According to SOGGA, rhombohedral NaBrF2 [R-3m, no. 166] has a me* of 0.80 m_e.
At the GAM level, trigonal MgCd5Se2Te4 [P3m1, no. 156] shows a me* of 0.07 m_e.
At the PBEsol level, CdHgZn3Te5 [R3m] shows a me* of 0.04 m_e.
At the r2SCAN+D3(BJ) level, TiPt2S6 [R-3] (at 3 GPa) shows a me* of 1.07 m_e.
According to MS0, Mg6SnO8 [Fm-3m] (remark: doubtful: the pseudopotential, basis or grid may have caused an error) has a me* of 0.35 m_e.
According to r2SCAN+rVV10, C7H8S [P21] (at 6 GPa) has a me* of 1.56 m_e.
According to r2SCAN+D3(BJ), monoclinic C25H23NSe [C2, no. 5] (remark: doubtful) has a me* of 2.64 m_e.
At the MS1 level, In2AlPAs2 [P3m1] (at 3 GPa) shows a me* of 0.08 m_e.